Simulation summary

According to DFT-LDA, a vanadium-on-Ti substitution (site 1 of 3) in rhombohedral Ti$_5$Mo$_2$C$_7$ (space group No. 166) (20% V doping) has an average DOS within approximately ±0.4 eV of the Fermi level of 0.345 states/eV per atom.
At the DFT-LDA level, tetragonal YPt$_2$Cu (100) (space group No. 139) (10.2 Å thick film) shows a workfunction of 4.09 eV.
At the HISS level, a Co-on-Al substitution in cubic PdAl$_2$ (space group No. 225) (1/16 substitution) shows an average DOS within approximately ±0.4 eV of the Fermi level of 0.322 states/eV per atom, a spin polarisation in the vicinity of the Fermi level of 0.15 %, a net spin magnetic moment per cell of 2.101 μB and a maximum site-projected spin moment of 2.045 μB.
At the PET-OMAD-S (machine-learned potential) level, orthorhombic ordered ScTi$_3$As$_{0.5}$P$_{1.5}$ (space group No. 38) shows a bulk modulus B$_0$ of 129 GPa.
At the PET-OMat-S (machine-learned potential) level, monoclinic Hg$_3$Zn$_3$Se$_2$S$_2$Te$_2$ (space group No. 8) shows a bulk modulus B$_0$ of 46 GPa.
According to DFT (PBEsol), rhombohedral Mn$_3$Ge$_2$ (10-11) (space group No. 166) (16.8 Å thick film) (remark: doubtful) has a nearest-neighbor distance averaged over all atoms of 2.422 Å, a slab thickness between the outermost nuclei of 16.01 Å and a smallest interatomic separation of 2.311 Å.
At the DFT (PBEsol) level, monoclinic ordered PbS$_{0.5}$Se$_{0.25}$Te$_{0.25}$ (100) (space group No. 12) (21.1 Å thick film) shows a surface energy γ of 0.50 J/m^2.
According to BEEF-vdW, hexagonal Ni$_2$Si (space group No. 189) (remark: doubtful: the average over energy may be far from the value at the Fermi level itself, and can even change the other way) has an average DOS within approximately ±0.4 eV of the Fermi level of 0.419 states/eV per atom.